formula & symmetry & system & method & result \\
\hline
Zr$_{2}$ON$_{2}$ & I4/mmm & T = 300 K & r2SCAN & lattice thermal conductivity (k$_{L}$) 23 W m⁻¹ K⁻¹; lattice thermal conductivity without isotope scattering 23 W m⁻¹ K⁻¹; lattice thermal conductivity of a polycrystal with 100 nm grains 11 W m⁻¹ K⁻¹; lattice thermal diffusivity 13 mm²/s; constant-volume heat capacity 1.74 MJ/(m³ K); specific-heat-weighted anharmonic phonon linewidth in percent of frequency 1.9 \\
ZnFe(CO3)2 & P-1 & at 600 K & r²SCAN+U & lattice thermal conductivity (k$_{L}$) 3.0 W m⁻¹ K⁻¹; lattice thermal conductivity without isotope scattering 3.0 W m⁻¹ K⁻¹; lattice thermal conductivity of a polycrystal with 100 nm grains 2.7 W m⁻¹ K⁻¹; lattice thermal diffusivity 0.83 mm²/s; constant-volume heat capacity 3.58 MJ/(m³ K); specific-heat-weighted anharmonic phonon linewidth in percent of frequency 4.2 \\
α-NiMoO$_{4}$ & C2/m & T = 300 K & r²SCAN+U & lattice contribution to the thermal conductivity parallel to a 5.2 W m⁻¹ K⁻¹; lattice contribution to the b-axis thermal conductivity 4.3 W m⁻¹ K⁻¹; κ$_{lat}$ (c axis) 5.6 W m⁻¹ K⁻¹ \\
ordered Mg$_{0.75}$Cd$_{0.25}$O & Pmmm & T = 300 K & r2SCAN & lattice thermal conductivity (k$_{L}$) 8.4 W m⁻¹ K⁻¹; lattice thermal conductivity without isotope scattering 8.5 W m⁻¹ K⁻¹; lattice thermal conductivity of a polycrystal with 100 nm grains 5.5 W m⁻¹ K⁻¹; lattice thermal diffusivity 2.6 mm²/s; constant-volume heat capacity 3.17 MJ/(m³ K); specific-heat-weighted anharmonic phonon linewidth in percent of frequency 2.7 \\